Computed values

PBEsol on r2SCAN+rVV10 geometries predicts that rutile TiO2 with 2 Sc for Ti and 1 Mo for Ti in 16 formula units (lowest arrangement found, stress-free, space group Fmm2, the ideal rutile cell's axes a ≤ b) (remark: not checked against measurements; the rutile cell can't hold a distortion that may lower it; functionals give different space groups) has an average a-axis dynamical effective charge of titanium of 6.08 e, a bb component of the Born effective charge tensor averaged over Ti sites of 6.08 e, an average dynamical effective charge of titanium in the c direction of 7.39 e, an average a-axis dynamical effective charge of scandium of 4.14 e, a bb component of the Born effective charge tensor averaged over Sc sites of 4.14 e and an average dynamical effective charge of scandium in the c direction of 5.51 e.
PBEsol on r2SCAN+rVV10 geometries gives perovskite-type CaTiO3 in which strontium replaces 1 of the calcium atoms and hafnium replaces 1 of the titanium atoms in 8 formula units (one special quasirandom structure, stress-free, space group P1, pseudo-cubic axes ordered a ≤ b ≤ c) (remark: not checked against measurements) an average a-axis dynamical effective charge of titanium of 6.79 e, a bb component of the Born effective charge tensor averaged over Ti sites of 6.57 e, an average dynamical effective charge of titanium in the c direction of 6.62 e, an average a-axis dynamical effective charge of hafnium of 6.30 e, a bb component of the Born effective charge tensor averaged over Hf sites of 6.27 e and an average dynamical effective charge of hafnium in the c direction of 6.38 e.